{"compound": "monoclinic zirconium oxide", "system": "substitutional Cd impurity at the Zr site, overall spin moment 1 μB when the defect charge is -1, 0 μB when it is -2", "method": "HISS", "remark": "one charge is never the lowest (negative U); such barriers missed their lab check, and real ones can be far lower", "classical thermal barrier for electron capture from the 1D configuration-coordinate model, starting charge state -1 [eV]": 1.63, "ΔEb for e⁻ capture (Marcus), initial charge state -1 [eV]": 1.90}
{"compound": "B4 zinc(II) oxide", "system": "substitutional Re impurity at the Zn site, overall spin moment 1 μB when the defect charge is +4, 2 μB when it is +3", "method": "HISS", "remark": "an unsure charge correction; from an extrapolated curve; such barriers missed their lab check, and real ones can be far lower", "classical thermal barrier for electron capture from the 1D configuration-coordinate model, starting charge state +4 [eV]": 0.91}
{"compound": "rhombohedral perovskite lanthanum aluminum oxide", "system": "substitutional Fe impurity at the Al site, overall spin moment 4 μB when the defect charge is +1, 5 μB when it is 0", "method": "HISS", "remark": "the carrier changes its orbital on the way; such barriers missed their lab check, and real ones can be far lower", "classical thermal barrier for electron capture from the 1D configuration-coordinate model, starting charge state +1 [eV]": 1.74, "ΔEb for h⁺ capture (Marcus), initial charge state 0 [eV]": 0.01}
{"compound": "4H-silicon carbide", "system": "complex formed by a substitutional Mg impurity at the Si site and a substitutional B impurity at the C site, on the quasi-cubic site of C and the quasi-cubic site of Si, net spin 1 μB at charge -2 and 0 μB at charge -3", "method": "DD-r²SCAN", "remark": "the pair isn't bound at some charges; such barriers missed their lab check, and real ones can be far lower", "classical thermal barrier for electron capture from the 1D configuration-coordinate model, starting charge state -2 [eV]": 0.01, "ΔEb for e⁻ capture (Marcus), initial charge state -2 [eV]": 0.01}